PET-MAD-S 1.6 (machine-learned potential) gives AuPd (space group #141) a lowest optical phonon at the zone centre (negative if imaginary) of 106.1 cm⁻¹.
r2SCAN predicts that Nb3Rh (space group #223) has a lowest optical phonon at the zone centre (negative if imaginary) of 109.8 cm⁻¹.
WC predicts that AlGa2PSb2 (space group #44) has a lowest optical phonon at the zone centre (negative if imaginary) of 54.93 cm⁻¹.
HSE06 predicts that alpha-Sn (-1% equibiaxial strain in (110)) has a lowest optical phonon at the zone centre (negative if imaginary) of 197.4 cm⁻¹.